First-principles data

Q: What does DFT-r2SCAN give for Ir (fcc) sigma-3 (111)[1-10] symmetric tilt grain boundary containing B (interstitial site of lowest energy, 1 impurity atom per 0.77 nm²) (remark: this method missed its lab check)?
A: The E_seg relative to an interstitial site in bulk Ir (negative if bound) is 0.02 eV.